DFT results

Within r2SCAN, PtAl8 (I4/mmm) is found to have an avg. Bader charge (Pt) of -3.50 e and an avg. Bader charge (Al) of 0.44 e.
Cr3GeC (Cmcm) was studied in r2SCAN, where its avg. Bader charge (Cr) equals 0.84 e, its avg. Bader charge (Ge) equals -0.91 e and its avg. Bader charge (C) equals -1.62 e.
LaPt2Ag2 (I4/mmm) was studied in r2SCAN, where its avg. Bader charge (La) equals 1.72 e, its avg. Bader charge (Pt) equals -0.89 e and its avg. Bader charge (Ag) equals 0.03 e.
zircon-type EuAsO4 was studied in r2SCAN, where its avg. Bader charge (Eu) equals 2.24 e, its avg. Bader charge (As) equals 2.84 e and its avg. Bader charge (O) equals -1.27 e.
Within r2SCAN, ScHf2Ir3 (P4/mmm) is found to have an avg. Bader charge (Sc) of 1.63 e, an avg. Bader charge (Hf) of 1.76 e and an avg. Bader charge (Ir) of -1.72 e.
Within r²SCAN+rVV10, C6H5F3N2OS (Pnma) is found to have an avg. Bader charge (C) of 0.81 e, an avg. Bader charge (H) of 0.19 e, an avg. Bader charge (O) of -1.24 e, an avg. Bader charge (N) of -1.30 e, an avg. Bader charge (S) of 0.07 e and an avg. Bader charge (F) of -0.67 e.
Mn7Pd9 (I4/mmm) was studied in r2SCAN, where its avg. Bader charge (Mn) equals 0.82 e and its avg. Bader charge (Pd) equals -0.64 e.
Within r²SCAN+rVV10, RbKReBr6 (P-31c) is found to have an avg. Bader charge (Rb) of 0.86 e, an avg. Bader charge (K) of 0.87 e, an avg. Bader charge (Re) of 1.51 e and an avg. Bader charge (Br) of -0.54 e.
Within r2SCAN, Ca5PdPt2 (I4/mcm) is found to have an avg. Bader charge (Ca) of 1.28 e, an avg. Bader charge (Pd) of -2.39 e and an avg. Bader charge (Pt) of -1.99 e.
Within r2SCAN, Pt5Ag2Zn (I4/mmm) is found to have an avg. Bader charge (Pt) of -0.25 e, an avg. Bader charge (Ag) of 0.23 e and an avg. Bader charge (Zn) of 0.81 e.
SrCa2Pd6Pt3 (R-3m) was studied in r2SCAN, where its avg. Bader charge (Sr) equals 1.43 e, its avg. Bader charge (Ca) equals 1.40 e, its avg. Bader charge (Pd) equals -0.39 e and its avg. Bader charge (Pt) equals -0.63 e.
Within r2SCAN, Ba2LaAg6 (P6/mmm) is found to have an avg. Bader charge (Ba) of 1.24 e, an avg. Bader charge (La) of 1.53 e and an avg. Bader charge (Ag) of -0.67 e.